First-principles data

MoZn7 in No. 225 | DFT (r2SCAN) | resistivity at 300 K 17.2 μΩ cm